Calculated properties

At the ωB97M-V/C-PCM//B3LYP-D4 level, the aqueous cleavage of the Si-O bond of Si(CH2Cl)(OH)2-OSiH3 (a cluster model of a low-k film or a silane's monolayer) by water (model with 3 extra explicit waters, reacting associatively in pure water) (remark: this method missed its lab check) shows a complexation free energy at 25 °C (reactant complex minus separated reactants) of 10.4 kJ/mol, a free-energy difference at 25 °C (first intermediate, an adduct, minus separated reactants) of 97.2 kJ/mol, a free energy of intermediate 2 (an adduct) with respect to the isolated reactants at 25 °C of 78.7 kJ/mol and a ΔGPC relative to isolated reactants (T = 25 °C) of 27.3 kJ/mol.